DFT results

Q: What does SevenNet-l3i5 (machine-learned potential) give for cubic HfRhCoGa in F-43m, #216 ([110], [001] shear strain component = +1.2%)?
A: The energy relative to the unstrained cell is 0.259 meV/atom and the shear stress is 0.466 GPa.

Q: What does SevenNet-0+D3(BJ) (machine-learned potential) give for monoclinic Al2TaNbO8 in Cm, #8 ((100) biaxial strain, ε = -3%)?
A: The energy relative to the unstrained cell is 21.36 meV/atom and the mean in-plane stress, positive in tension is -9.612 GPa.

Q: What does CHGNet 0.3.0 (machine-learned potential) give for Ti5Cu6Al in Immm (-0.8% biaxial strain in the (010) plane)?
A: The energy relative to the unstrained cell is 0.177 meV/atom and the mean in-plane stress, positive in tension is -0.258 GPa.

Task: estimate the DFT-PBEsol result for trigonal In4GaAlN6 in P3, #143 ([11-20], [1-100] shear strain component = +3%).
Answer: energy relative to the unstrained cell 2.629 meV/atom and shear stress 2.043 GPa

Q: What does MACE-MPA-0 (machine-learned potential) give for orthorhombic Sr4Sn3Si in Pmm2, #25 (under uniaxial strain of -3% in the [001] direction)?
A: The energy relative to the unstrained cell is 6.380 meV/atom and the uniaxial stress, positive in tension is -2.090 GPa.

Q: What does SOGGA give for Ga5Al3P8 in Amm2 (-3% uniaxial strain along [001])?
A: The energy relative to the unstrained cell is 5.012 meV/atom and the uniaxial stress, positive in tension is -2.547 GPa.

Task: estimate the rigid-ion Morse (force field) result for Ca4ZnO5 in I4 (+1.5% biaxial strain in the (001) plane, other dimensions held).
Answer: energy relative to the unstrained cell 5.374 meV/atom and mean in-plane stress, positive in tension 4.258 GPa

Task: estimate the PET-MAD-S 1.6 (machine-learned potential) result for tetragonal Ta4VWMn2 in P4/mmm, #123 ((001) biaxial strain, ε = +1%).
Answer: energy relative to the unstrained cell 4.237 meV/atom and mean in-plane stress, positive in tension 4.399 GPa